Formula; Symmetry; System; Method; Formation energy [eV/atom]
Mg2Ge0.371Si0.629; No. 225; substitutionally disordered alloy; r²SCAN; -0.26
Sn0.5Ge0.5O2; No. 136; substitutionally disordered alloy; r²SCAN; -1.80
Al2.5Ru1.5C3; No. 166; substitutionally disordered alloy; r²SCAN; 0.22
CuV4O11; No. 8; -; r²SCAN; -2.24